With r²SCAN, we obtain for the oxygen–vacancy pair moving on the carbon sublattice in B1 tantalum carbide (path: the lowest for long-range travel) (remark: not checked against measurements) a lowest principal value of the elastic dipole difference, saddle point minus orientation-averaged ground state (positive = expansive) of 2.6 eV, an intermediate principal value of the saddle-point elastic dipole tensor relative to the orientation-averaged ground state (positive = expansive) of 12.3 eV and a largest eigenvalue of ΔP_ij = P_ij(saddle) − ⟨P_ij(ground state)⟩ averaged over orientations (positive for lattice expansion) of 21.3 eV.